DFT results

monoclinic hafnia (P2$_1$/c, No. 14), interstitial Au atom (Au$_\text{i}$), charge 0, spin 1/2, about C1 symmetry, nucleus: Hf with 7 O at 2.03 to 2.29 Å, 4.39 Å from the atom with the most spin | r²SCAN on HSE06 geometries (remark: hardly checked against measurements for such a metal; this charge is never the stable one; the isotropic part lacks core polarization) | Hf-177 isotropic HFCC: 26.7 MHz | ¹⁷⁷Hf anisotropic hyperfine parameter b (A∥ = a + 2b): 1.39 MHz